HgCdTe2 in Cm, no. 8 was studied in DFT-r2SCAN, where its lowest zone-centre optic mode frequency (negative when imaginary) equals 19.27 cm-1.
Within DFT-r2SCAN, SrLa2S2F4 in I4/mmm, no. 139 (-0.5% (001) biaxial strain) is found to have a lowest zone-centre optic mode frequency (negative when imaginary) of 73.68 cm-1.